Simulation summary

Formula, Space group, System, Theory, Remark, Length of the most stretched Mg–F bond at 10% tensile strain [Å], Length of the most stretched Mg–F bond at 12.5% tensile strain [Å], Length of the most stretched Mg–F bond at 15% tensile strain [Å], Length of the most stretched Mg–F bond at 17.5% tensile strain [Å]
tetragonal magnesium fluoride, P42/mnm, "rutile-type, pulled along [110] with all other stress components at zero", r2SCAN meta-GGA, past the first instability in r2SCAN, 2.211, 2.287, 2.372, 2.463